Compound & Case & Functional & Axial stress at an applied strain of 18% [GPa] & Axial stress at an applied strain of 21% [GPa] & Axial stress at an applied strain of 24% [GPa] & Axial stress at an applied strain of 25.5% [GPa] & Axial stress at an applied strain of 26.25% [GPa] \\
\hline
interstitially dissolved B at the Σ5 (210)[001] symmetric tilt GB of fcc Cu & 0 K tensile test normal to the GB at fixed cross section, one B solute per 0.14 nm² of GB, bicrystal model with 30 sites, 3.6 Å smallest width and 12 Å GB spacing, elongation relative to the clean bicrystal, tension positive & DFT (r2SCAN) & 19.7 & 20.7 & 21.3 & 21.6 & 21.6 \\